| compound | space group | method | result | measured |
|---|---|---|---|---|
| As4Ga2MgSi2 | C2/m | r²SCAN+rVV10 | mass density 4.26 g/cm3; energy relative to competing phases 84 meV atom⁻¹; cohesive energy 3.60 eV/atom | - |
| Al6B8Be2O27Sr4 | R32 | PBE0 | mass density 2.62 g/cm3; energy relative to competing phases 34 meV atom⁻¹ | - |
| α-NiS | P63/mmc | r2SCAN | mass density 5.37 g/cm3; energy relative to competing phases -24 meV atom⁻¹; cohesive energy 4.29 eV/atom | density = 5.5 g/cm³ (NiAs type); NiS (phase not stated): cohesive energy = 797 kJ/mol (heats of formation) |
| Ba10HgO24PtV6 | P3 | r²SCAN+U | mass density 5.34 g/cm3 | - |
| SrCaGeTa4Si7O28 | P1 | r2SCAN | mass density 4.35 g/cm3; cohesive energy 6.62 eV/atom | - |
| CsCdInS3 | Cmcm | vdW-DF3-opt2 | mass density 4.65 g/cm3; energy relative to competing phases 92 meV atom⁻¹ | - |
| C3Cl2Nb4 | P-3m1 | vdW-DF3-opt2 | mass density 6.38 g/cm3; energy relative to competing phases 8 meV atom⁻¹; D(EF) 0.35 per eV per atom | - |
| K2MgTiSi2 | P-4m2 | r2SCAN | mass density 2.13 g/cm3; energy relative to competing phases 180 meV atom⁻¹; cohesive energy 3.07 eV/atom | - |
| BeCaMg18SSe19 | P3m1 | r²SCAN+rVV10 | mass density 4.13 g/cm3; energy relative to competing phases 30 meV atom⁻¹; cohesive energy 3.80 eV/atom | - |
| K4MnO14V4Zn | P-4 | r²SCAN+U | mass density 2.90 g/cm3; energy relative to competing phases 0 meV atom⁻¹ | - |
| AsCd4Sb3 | Pc | r²SCAN+rVV10 | mass density 6.73 g/cm3; energy relative to competing phases 5 meV atom⁻¹; cohesive energy 2.19 eV/atom | - |
| Fe3Ni | Pm-3n | r2SCAN | mass density 8.06 g/cm3; energy relative to competing phases 40 meV atom⁻¹; cohesive energy 4.68 eV/atom; D(EF) 0.70 per eV per atom | - |
| CuMg4Rh | I422 | r2SCAN | mass density 4.07 g/cm3; energy relative to competing phases -14 meV atom⁻¹; cohesive energy 2.98 eV/atom; D(EF) 0.19 per eV per atom | - |
| LaO4Sr3 | I4/mmm | r2SCAN | mass density 5.67 g/cm3; energy relative to competing phases 64 meV atom⁻¹; cohesive energy 5.53 eV/atom; D(EF) 0.21 per eV per atom | - |
| Ba2Cu4Pr3 | Immm | r²SCAN+rVV10 | mass density 5.80 g/cm3; energy relative to competing phases 50 meV atom⁻¹; D(EF) 0.73 per eV per atom | - |
| NdPaO4 | I41/amd | r²SCANh | mass density 8.97 g/cm3; energy relative to competing phases 25 meV atom⁻¹ | - |
| NSn3Th | P4/nmm | r²SCAN+rVV10 | mass density 8.04 g/cm3; cohesive energy 5.07 eV/atom; D(EF) 0.269 per eV per atom | - |
| chalcopyrite CdSb2Si | - | r²SCAN+rVV10 | mass density 5.33 g/cm3; energy relative to competing phases 79 meV atom⁻¹; cohesive energy 2.90 eV/atom | - |
| Cu2MgTe2 | P-3m1 | r²SCAN+rVV10 | mass density 6.28 g/cm3; energy relative to competing phases 103 meV atom⁻¹; cohesive energy 3.37 eV/atom | - |
| CaCrO6TcY | P21 | r²SCAN+U | mass density 5.51 g/cm3; energy relative to competing phases 15 meV atom⁻¹ | - |
| zirconium tungstate (ZrW2O8) | C2/m | r2SCAN | mass density 5.61 g/cm3; energy relative to competing phases 42 meV atom⁻¹; cohesive energy 6.69 eV/atom | ZrW2O8 (P213): density = 5.072 g/cm³ |
| Ru5SbTi5 | P3m1 | r²SCAN+rVV10 | mass density 8.40 g/cm3; energy relative to competing phases 67 meV atom⁻¹; cohesive energy 6.25 eV/atom; D(EF) 0.38 per eV per atom | - |
| Al3FeMg2O8 | Imm2 | r²SCAN+U | mass density 3.88 g/cm3; energy relative to competing phases 41 meV atom⁻¹ | - |
| Co17P8 | Fm-3m | r2SCAN | mass density 7.56 g/cm3; energy relative to competing phases 69 meV atom⁻¹; cohesive energy 4.67 eV/atom; D(EF) 0.29 per eV per atom | - |
| AlGa2O4 | R3m | r2SCAN | mass density 4.88 g/cm3; energy relative to competing phases 59 meV atom⁻¹; cohesive energy 5.32 eV/atom | - |
| FeNi2S3 | C2221 | r2SCAN | mass density 5.13 g/cm3; cohesive energy 4.26 eV/atom | - |
| TaPtGa | F-43m | r2SCAN | mass density 13.58 g/cm3; energy relative to competing phases -90 meV atom⁻¹; cohesive energy 6.18 eV/atom | - |
| AlHfTa6 | Pm-3 | PBEsol | mass density 15.03 g/cm3; energy relative to competing phases 93 meV atom⁻¹; D(EF) 1.00 per eV per atom | - |
| delafossite copper aluminum dioxide | R-3m | r2SCAN | mass density 5.14 g/cm3; energy relative to competing phases -27 meV atom⁻¹; cohesive energy 5.58 eV/atom | density = 5.104 g/cm³ (rhombohedral, X-ray) |
| OsTa3 | P4/mmm | PBEsol | mass density 18.32 g/cm3; energy relative to competing phases 61 meV atom⁻¹; D(EF) 0.36 per eV per atom | - |
| O20PbSn9 | P2/m | r²SCAN+rVV10 | mass density 7.25 g/cm3; energy relative to competing phases 6 meV atom⁻¹; cohesive energy 4.90 eV/atom | - |
| CuDy2KO4 | P-3m1 | r²SCAN+U | mass density 6.52 g/cm3; energy relative to competing phases 31 meV atom⁻¹ | - |